DFT results

DFT-HSE06 predicts that CoNi4Cu3 (space group P2/m) (biaxially strained by +1% in the (001) plane) has a net magnetization of 0.70 μ_B/atom. DFT (LDA) gives Pb2MgSeTe2 (space group I4/mmm) a computed minimum vertical band gap of 0.818 eV. DFT-r2SCAN predicts that AuPd3 (space group Cmmm) has a first-shell Au bond distance (max.) of 2.806 Å. DFT-PBEsol predicts that TaAs (space group I41md) (+3.6% shear strain between [110] and [001]) has a strain energy Es of 5.994 meV per atom and a shear stress of 3.257 GPa.